Computed values

Calculations on Sr2SeS (space group P4/mmm) with AM05 yield a computed band gap of 2.25 eV.